tetragonal Be1 S4 Zn3 (space group I-42m, No. 121), temperature: 300, grain: 20
functional: Boltzmann equation in PET-MAD, on a structure that the potential relaxed and DFT didn't
mean lattice thermal conductivity in grains of 20 nm at 300 K by the Boltzmann equation in a learned potential: 3.01 W/(m K)

rhombohedral ordered In0.5Al0.5Sb (space group R3m, No. 160), temperature: 300, grain: 20
functional: Boltzmann equation in PET-MAD, on a structure that the potential relaxed and DFT didn't
mean lattice thermal conductivity in grains of 20 nm at 300 K by the Boltzmann equation in a learned potential: 2.72 W/(m K)

Mg3TeO6 (space group R-3), temperature: 300, grain: 20
functional: Boltzmann equation in PET-OMat, on a structure that the potential relaxed and DFT didn't
mean lattice thermal conductivity in grains of 20 nm at 300 K by the Boltzmann equation in a learned potential: 3.02 W/(m K)